crystal & space group & theory & remark & highest zone-center phonon frequency [cm-1] \\
\hline
WMoN2 & Pmm2 & DFT (PBEsol) & without LO-TO splitting & 583 \\